Simulation summary

Calculations on a dilute As solute in Ni2GeSi (space group P21/m) with r2SCAN (remark: it replaces Si) yield a solution enthalpy at the solid solubility limit of 0.23 eV and a change in volume on solute incorporation of 3.7 Å³ per solute atom. Calculations on the (0001) face of Sr₃Cr₂O₈ (space group R3̄m) (Sr termination above 3 O) with r2SCAN yield an isotropic surface stress f (tensile positive) of 0.9 N/m. With HSE06, we obtain for Hᵢ in KC₃O₄N₃ (space group C2/m) a (+1/0) defect level above the top of the valence band of 0.68 eV and a (+1/0) defect level below the bottom of the conduction band of 0.92 eV. Calculations on the (101) face of K₂TiF₅ (space group Pnma) (2 K termination above KF₂) with r2SCAN+U yield a site-projected magnetic moment of the outermost Ti atoms of 0.70 Bohr magnetons.